Computed values

Within the study of a defect (r²SCAN, against HSE06's band edges), interstitial H in K2NaSb [P63/mmc] is found to have a mid-gap defect formation energy in the most favourable chemical-potential limit of 1.09 eV. Within r²SCAN+rVV10, K2LiTlCl6 [Fm-3m] is found to have a ΔEf of -1.73 eV/atom.